First-principles data

Compound & Symmetry & Functional & Magnetic anisotropy constant [MJ/m³] & Magnetic anisotropy energy [meV per magnetic atom] & Magnetic anisotropy field [T] & Magnetic hardness parameter & Bound on the energy product [kJ/m³] & Spin magnetisation [T] \\
\hline
tetragonal LaMnFeC$_2$ & I-4m2 & r2SCAN + SOC & 1.52 & 0.30 & 7.7 & 2.78 & 49 & 0.50 \\